Simulation summary

gas-phase dissociation Cu(acac)(C2Me2)⁺ → Cu(C2Me2)⁺ + acac, C2Me2: 2-butyne, acac: acetylacetonato
functional: ωB97M-V//ωB97X-D3(BJ)
remark: not checked against measurements; the double hybrid and the other functionals disagree
energy change on dissociation at 0 K: 2.91 eV

the gas-phase dissociation MnCp(CO)2(NH3)⁺ → Mn(CO)2(NH3) + Cp⁺
functional: ωB97M-V//ωB97X-D3(BJ)
remark: not checked against measurements; the double hybrid and the other functionals disagree; spin-contaminated
energy change on dissociation at 0 K: 6.13 eV

gas-phase dissociation MoF5(hmds)⁺ → MoF4(hmds)⁺ + F, hmds: bis(trimethylsilyl)amido
functional: ωB97M-V//ωB97X-D3(BJ)
remark: not checked against measurements; the ion is at best metastable
energy change on dissociation at 0 K: 1.43 eV

the gas-phase dissociation CoCp(CO)(OH2)⁺ → CoCp(OH2)⁺ + CO
functional: ωB97M-V//ωB97X-D3(BJ)
remark: not checked against measurements
energy change on dissociation at 0 K: 0.97 eV